compound	case	method	remark	out-of-plane IR intensity per cell [km/mol]
α-cristobalite SiO₂(101) surface with 4.9 single silanol groups per nm²	band of the bend of CH bonded to two C and Hf (mixed with the C-C stretch of CH bonded to two C and Hf; the 2nd highest in wavenumber of 5 such; 2 modes per cell) at the reacting site before the step O-Hf(C5H5)(OH)2* + H2O → O-Hf(OH)3* + CpH (earlier: HfCp(NMe2)3 binds at O-H and loses NMe2 as HNMe2, then H2O replaces the grafted group's NMe2 with OH, releasing HNMe2 (twice)), in-plane cell area of 1.6 nm²	DFT (PBEsol)	not checked against measurements	32